With r2SCAN with half a core hole, we obtain for an O atom (neighbours Ga at 1.93 Å (which has 4 O), Ga at 2.01 Å (4 O), Zn at 2.10 Å (4 O), Zn at 2.12 Å (4 O); 2.54 Å from the defect) at an O vacancy (charge +2; the missing O was bonded to 2 Ga and 1 Zn; nearest metals Ga at 2.0 Å, Ga at 2.4 Å, Zn at 2.9 Å, Ga at 3.0 Å and Zn at 3.7 Å) in amorphous oxide of Ga and Zn in the atomic ratio 2:1 (remark: such values missed their lab check; a learned potential made the glass; includes a lasting rearrangement of the glass) an O K-edge onset energy relative to that of the same atom in the defect-free cell of 0.35 eV and a defect-induced shift of the same atom's O K-edge absorption centroid of -0.25 eV. With r2SCAN with a full core hole, we obtain for an O atom (neighbours Ga at 1.87 Å (which has 4 O), Zn at 2.00 Å (4 O), Zn at 2.07 Å (4 O), Zn at 2.15 Å (4 O); 3.15 Å from the defect) at an O vacancy (charge +2; the missing O was bonded to 1 In, 1 Ga and 2 Zn; nearest metals Zn at 2.6 Å, In at 2.6 Å, Ga at 2.7 Å, Zn at 2.8 Å and Ga at 3.2 Å) in non-crystalline In–Ga–Zn oxide with [In]:[Ga]:[Zn] = 1:1:4 (remark: such values missed their lab check; a learned potential made the glass) an O K-edge onset energy relative to that of the same atom in the defect-free cell of 0.26 eV and a defect-induced shift of the same atom's O K-edge absorption centroid of -0.13 eV.